| formula | symmetry | case | theory | remark | result |
|---|---|---|---|---|---|
| titanium monosilicide | Pnma, no. 62 | interstitial nickel atom | RPBE on r2SCAN geometries | not checked against measurements | solution energy (against bulk Ni) 1.37 eV |
| gaseous As(NH2)3 | - | name: triaminoarsine | binary-encounter-Bethe (BEB) theory on G0W0 levels//ωB97X-D3(BJ) | not checked against measurements | total electron-impact ionization cross section at 70 eV 12.6 Å²; total electron-impact ionization cross section at 100 eV 12.2 Å²; total electron-impact ionization cross section at 200 eV 9.59 Å²; total electron-impact ionization cross section at 500 eV 5.60 Å²; total electron-impact ionization cross section at 1000 eV 3.38 Å² |
| a free-standing (101) film of 8 cation layers cut from polar orthorhombic (Pca21) ZrO2 | - | polar axis c, with 1 HF taken up on each face per 37 Å² cell | r2SCAN+rVV10 | not checked against measurements; it may have no barrier to the lower form; only metastable | mean bond length of OH bound to 2 cations (at the polarization's negative face) 2.21 Å; mean Bader charge of OH bound to 2 cations (at the polarization's negative face) -0.68 e |
| reaction Ru(Me-amd)2(CO)2* → Ru(Me-amd)2(CO)* + CO* on Ru(0001) precovered with 5.0 CH3 per nm² | - | 1.59 nm² cell, Me-amd: N,N'-dimethylacetamidinate | optB88-vdW//rev-vdW-DF2 | the same calculation in rev-vdW-DF2 missed its lab check on clean surfaces' barriers; the clean surface was searched harder than the layer; it binds differently on the clean surface | energy of the transition state less that on the clean surface, both relative to the gas 2.49 eV |
| monoclinic hafnium dioxide | P2_1/c, no. 14 | complex of yttrium replacing hafnium and an interstitial hydrogen atom, N↑ − N↓ equivalent to 1 μB at q = -1 and 0 μB at q = -2, higher-lying local minimum at q = -2 | HISS | one charge is never the lowest (negative U); a lower electronic state was found; the pair isn't bound at some charges; the host also self-traps holes; such values missed their lab check | emission width at 0 K (hole capture at charge -2) 0.50 eV |
| near-interface O interstitial in the m-HfO2(001)/a-SiO2 stack | - | 2.2 Å into the monoclinic HfO2 from interface 1, bonded to 2 Hf + 1 O at charge +2, bonded to 2 Hf + 1 Si at charge -2 | HSE | one site in one model; shallow levels aren't counted; the defect moves or rebonds away from this site; its depth differs with its charge | stable charge with the Fermi level at the VBM of monoclinic HfO2 2 e; stable charge with the Fermi level at the CBM of monoclinic HfO2 -2 e |
| alpha-quartz germanium oxide | P3_121, no. 152 | complex of aluminum replacing germanium and nitrogen replacing oxygen, charge +1, spin 1/2, about C1 symmetry, nucleus: O with 1 Al at 1.70 Å and 1 Ge at 1.71 Å, 2.56 Å from the atom with the most spin | HSE | - | net p spin on the atom (in its PAW sphere) 0.011 electrons |
| cassiterite (stannic oxide) | - | gallium replacing tin, N↑ − N↓ equivalent to 2 μB at q = +1 and 1 μB at q = 0, higher-lying local minimum at q = 0 | HSE06 + one-dimensional multiphonon theory | the carrier changes its orbital on the way; from an extrapolated curve; such values missed their lab check badly, and real capture can be far faster | direct multiphonon capture cross-section at 300 K (hole capture at charge 0) 9.8e-17 cm²; direct multiphonon capture cross-section at 150 K (hole capture at charge 0) 1.2e-17 cm²; direct multiphonon capture cross-section at 450 K (hole capture at charge 0) 2.6e-16 cm²; direct multiphonon capture coefficient at 300 K (hole capture at charge 0) 9.7e-10 cm³/s; activation energy of the capture cross-section near 300 K (hole capture at charge 0) 0.07 eV |